{"compound": "Zr3O", "space_group": "R-3c", "method": "a learned potential, on slabs that it relaxed and DFT didn't", "average surface energy of the equilibrium crystal shape from slabs relaxed with a machine-learned potential rather than DFT [J m-2]": 2.11, "area fraction of the dominant facet family in the Wulff shape (MLIP-relaxed slabs, no DFT relaxation) [%]": 53.9, "flatness of the Wulff polyhedron based on surface slabs relaxed only with a machine-learned force field": 1, "elongation of the Wulff construction from slabs optimized with a machine learning interatomic potential but not with DFT": 1.05, "Wulff shape sphericity (MLIP-relaxed slabs, no DFT relaxation)": 0.97}